First-principles data

We ran HSE06-D3(BJ)//r²SCAN+rVV10 on the reaction O-[C8H11O2Si]* + HfCp(NMe2)3 → O-Hf(C5H5)(NMe2)2* + [C8H11O2Si]NMe2* (HfCp(NMe2)3 = (cyclopentadienyl)tris(dimethylamido)hafnium) at a full inhibitor layer of trimethoxy(phenyl)silane (bound by SiPh(OMe)3 + H* → SiC8H11O2* + CH4O; 2.5 per nm²), less one molecule per cell, on amorphous HfO2 with 6.7 OH/nm² (lateral cell area: 1.19 nm²) (remark: not checked against measurements; an unconfirmed saddle; one patch of a glass that a learned potential made; other bonds change too; the reference layer relaxed to a lower form) and found that its E_TS relative to the separated reactants is 1.22 eV and its surface reaction barrier starting from the adsorbed state is 2.37 eV.
We ran rev-vdW-DF2//r²SCAN+rVV10 on the reaction Ru(tmm)(CO)3 → C7H5O3Ru* + H* (by C-H scission; Ru(tmm)(CO)3 = tricarbonyl(trimethylenemethane)ruthenium) at a full inhibitor layer of CF3C2H4SH (bound by CF3C2H4SH → C3H4SF3* + ½ H2; 5.7 per nm²) on bare Ru(0001) (1.57 nm² cell) (remark: not checked against measurements; a surface atom is drawn up, over an unknown barrier; from a constrained structure, not a true saddle) and found that its E_TS relative to the separated reactants is 7.48 eV, its surface reaction barrier starting from the adsorbed state is 7.71 eV and its ΔE_TS, inhibited minus uninhibited surface, each at its best site is 10.51 eV.
We ran optB88-vdW//r²SCAN+rVV10 on the reaction [C5H7O2]* + WF6 → F* + [C5H7O2]WF5* at a full inhibitor layer of acetylacetone (enol) (bound by Hacac → C5H7O2* + ½ H2; 2.7 per nm²) on bare W(110) (1.48 nm² cell) (remark: not checked against measurements) and found that its E_TS relative to the separated reactants is 0.76 eV and its adsorbed-product state energy with respect to the isolated reactants is -0.19 eV.
When the reaction [C8H17S]* + Ru(EtCp)2 → EtCp* + [C8H17S]Ru(EtCp) (Ru(EtCp)2 = bis(ethylcyclopentadienyl)ruthenium) at a full inhibitor layer of 1-octanethiol (bound by OctSH → C8H17S* + ½ H2; 5.6 per nm²), less one molecule per cell, on bare (100) face of TiN (lateral cell area: 1.78 nm²) is calculated with r²SCAN+rVV10 (remark: not checked against measurements; from a constrained structure, not a true saddle; the reference layer relaxed to a lower form), the E_TS relative to the separated reactants is 7.58 eV and the surface reaction barrier starting from the adsorbed state is 8.14 eV.
We ran r²SCAN+rVV10 on the reaction Ru(EtCp)2 → Ru(EtCp)* + EtCp* (Ru(EtCp)2 = bis(ethylcyclopentadienyl)ruthenium) at a full inhibitor layer of (dimethylamino)trimethylsilane (bound by SiMe3(NMe2) → SiC5H14N* + ½ H2; 1.9 per nm²) on bare Cu(110) (1.08 nm² cell) (remark: not checked against measurements; a surface atom is drawn up, over an unknown barrier; from a constrained structure, not a true saddle; the inhibitors move aside, over an unknown barrier) and found that its E_TS relative to the separated reactants is 3.18 eV, its surface reaction barrier starting from the adsorbed state is 4.02 eV and its ΔE_TS, inhibited minus uninhibited surface, each at its best site is 3.48 eV.
When the reaction O-H* + RuCpEt(CO)2 → O-RuEt(CO)2* + CpH (RuCpEt(CO)2 = dicarbonyl(cyclopentadienyl)(ethyl)ruthenium) at a full inhibitor layer of bis(dimethylamino)dimethylsilane (bound by SiMe2(NMe2)2 + H* → SiC4H12N* + C2H7N; 2.1 per nm²), less one molecule per cell, on amorphous SiO2 with 4.1 OH per nm² (1.45 nm² cell) is calculated with r²SCAN+rVV10 (remark: not checked against measurements; one patch of a glass that a learned potential made; the reference layer relaxed to a lower form; the slab has a lower form), the E_TS relative to the separated reactants is 1.38 eV, the surface reaction barrier starting from the adsorbed state is 2.15 eV, the ΔE_TS, inhibited minus uninhibited surface, each at its best site is 0.89 eV, the adsorbed-product state energy with respect to the isolated reactants is 0.89 eV and the overall energy change of reaction from isolated reactants to isolated products is 0.68 eV.